Computed values

* Al₃As₂Sb (space group No. 31), (100) surface plane, 12.4 Å thin film: sX-LDA calculated Eg 1.31 eV
* Sc₆Sb₂As₃Te (space group No. 12), neutral scandium-on-antimony antisite defect (Sc_Sb), 36-atom simulation cell: r²SCAN+SOC density of states within about 0.4 eV of the Fermi energy 0.450 states/eV per atom